Crystal; Theory; Result
R3m MoS2(0001) on Fd-3m ZnAl2O4(111); r2SCAN+rVV10; shortest distance across the interface 2.26 Å
orthorhombic FeAl6(001) on hexagonal MoS2(0001); r2SCAN+rVV10; "shortest distance across the interface 2.42 Å; interface dipole barrier -0.507 eV"
Fm-3m VN(100) on I4/m Ba2CaWO6(001); r2SCAN+rVV10; "shortest distance across the interface 2.01 Å; interface dipole barrier 0.637 eV"
tetragonal MoSi2(001) on cubic InP(110); r2SCAN+rVV10; "shortest distance across the interface 2.27 Å; interface dipole barrier 0.0701 eV"